First-principles data

Compound & Space group & Case & Functional & Remark & Result \\
\hline
NaInAs & C2/m & - & DFT (PBEsol) & without LO-TO splitting & maximum zone-center phonon frequency (no LO-TO splitting) 207 cm^-1 \\
In₄Ga₂Se₅S & #156 & - & rev-vdW-DF2 & - & volume per atom 28 A^3/atom \\
Tl₅Br₄I & #12 & - & OFR2 & doubtful & hole effective mass mh* harmonically averaged over directions 0.458 m_0 \\
Hf₃SnSe₇Te & #156 & +0.8% (0001) biaxial strain & rev-vdW-DF2 & - & strain energy 1.081 meV atom⁻¹; mean in-plane stress σ∥ (positive = tensile) 0.948 GPa \\
NaLi3Nb4O12 & Im-3m & - & SevenNet-0 (machine-learned potential) & - & formation energy -2.4 eV atom⁻¹ \\
intermetallic SrCoAl₂ & #63 & - & MACE-MPA-0 (machine-learned potential) & - & volume per atom 21 A^3/atom \\
MnNbO₃ (manganese niobium oxide) & #167 & FM & DFT (PBEsol) & - & density of states within about 0.2 eV of the Fermi energy 0.357 states/eV per atom; spin polarization P close to the Fermi level -56.57 %; largest on-site spin moment 4.201 μB \\
Mg3Hg4Se7 & R3m & - & r2SCAN meta-GGA & - & calculated density 6.016 g cm⁻³; mean nearest-neighbour distance 2.622 Å; unit-cell edge length a 4.305 Å; c-axis lattice parameter 73.66 Å; average of the 4 shortest interatomic distances from the Hg site 2.664 Å \\